Calculated properties

Calculations on the neutral Si vacancy (next to 1 Ge, 3 Hf, 4 Si and 2 Ti) in monoclinic Hf2Ti2GeSi7 in C2 (24-atom supercell, referenced to the pure elements) with PBEsol yield a formation energy of 2.7 eV. Calculations on the neutral Ni vacancy (next to 4 Co, 6 Fe and 2 Ni) in monoclinic Fe4Co3Ni3 in Pm (40-atom supercell, referenced to the pure elements) with SevenNet-l3i5 (machine-learned potential) yield a formation energy of 1.0 eV. With r2SCAN, we obtain for the neutral As vacancy in orthorhombic In2Ga2P3As in Fmm2 (32-atom supercell, referenced to the pure elements) a formation energy of 2.9 eV. With MS-PBEl, we obtain for a neutral W vacancy (next to 6 Mo and 2 W) in Nb2W5Mo5 in C2/m (36-atom cell, from the pure elements) (remark: doubtful: it includes the strain energy of another functional's geometry) a formation energy of 4.3 eV. Calculations on a neutral Ge interstitial in Sn3Ge2Si3 in P3m1 (32-atom cell, from the pure elements) with r2SCAN (remark: doubtful) yield a formation energy of 3.1 eV. With PBEsol, we obtain for a neutral Al-on-In antisite in InAl5P2As4 in P3m1 (48-atom cell, from the pure elements) a formation energy of -0.7 eV. Calculations on the neutral Ga vacancy (site 3 of 3) in rhombohedral Ga3AlN4 in R3m (32-atom supercell, referenced to the pure elements) with revTPSS (remark: doubtful: it includes the strain energy of another functional's geometry) yield a formation energy of 7.0 eV. With mBEEF, we obtain for the neutral Ga vacancy (site 1 of 6) in monoclinic InGa6P2As5 in Cm (28-atom supercell, referenced to the pure elements) (remark: doubtful: it includes the strain energy of another functional's geometry) a formation energy of 4.0 eV. With LDA, we obtain for a neutral Mo-on-W antisite in tetragonal WMo7 in P4/mmm (32-atom cell, W-rich growth conditions) (remark: doubtful: it includes the strain energy of another functional's geometry) a formation energy of 0.0 eV. Calculations on a neutral La vacancy (12-fold site) in La5Ag2Sb in I4/mcm (32-atom cell, from the pure elements) with PBEsol yield a formation energy of 1.2 eV. With PBEsol, we obtain for a neutral Bi-on-Mg antisite in tetragonal Mg2BiO4 in I41/amd (28-atom supercell, referenced to the pure elements) a formation energy of 3.9 eV. Calculations on neutral interstitial Sr in tetragonal SrRh4Si3 in P4/mmm (32-atom supercell, referenced to the pure elements) with HSE06 (remark: doubtful: it includes the strain energy of another functional's geometry) yield a formation energy of 5.0 eV.